O at the grain boundary of a Σ13 (510)[001] symmetric tilt bicrystal of bcc W, interstitial solute, areal density 3.91 nm⁻² | DFT-r2SCAN | minimum O-W internuclear distance: 2.02 Å | Bader charge q_B of the O impurity: -1.27 e | expansion normal to the boundary relative to the clean boundary: 0.17 Å